Calculated properties

Q: What does RPBE on rescaled r²SCAN geometries give for He bound to the Ni vacancy in trigonal Ni2Al3 in P-3m1 (He coordinated by 8 Al and 5 Ni) (remark: not checked against measurements; a site further from the vacancy may bind it more)?
A: The binding energy E_b between the vacancy and the He interstitial (zero-point vibrations omitted, positive if binding is favourable) is 0.00 eV and the trapping energy of interstitial helium at the vacancy (positive if trapping is favourable, including r2SCAN zero-point energy) is 0.00 eV.

Task: estimate the r2SCAN result for He trapped at a vacancy of Ir in IrAl in Pm-3m (He next to 8 Al and 6 Ir) (remark: not checked against measurements; the real crystal is probably full of vacancies, unlike this ideal one).
Answer: binding energy E_b between the vacancy and the He interstitial (zero-point vibrations omitted, positive if binding is favourable) 4.30 eV and interstitial He–vacancy binding energy including zero-point energy (positive = attractive) 4.34 eV

Task: estimate the RPBE on rescaled r²SCAN geometries result for the bound vacancy–helium pair in tetragonal tantalum metal (Ta) in P4_2/mnm (lowest-energy Ta site, He coordinated by 2 Ta) (remark: not checked against measurements).
Answer: binding energy E_b between the vacancy and the He interstitial (zero-point vibrations omitted, positive if binding is favourable) 1.54 eV and trapping energy of interstitial helium at the vacancy (positive if trapping is favourable, including r2SCAN zero-point energy) 1.55 eV